Computed values

Tl3Mn2SnBr9 [P-3m1] / r2SCAN+U+rVV10 / spacing between the uppermost valence band and the next one of like spin 0.90 eV